Simulation summary

Crystal, Symmetry, Case, Functional, ΔE_sub [eV]
A15 Mo3Pt, Pm-3n, "Mn-for-Mo substitution, sublattice concentration 1/24", MACE-MPA-0 (machine-learned potential), 0.08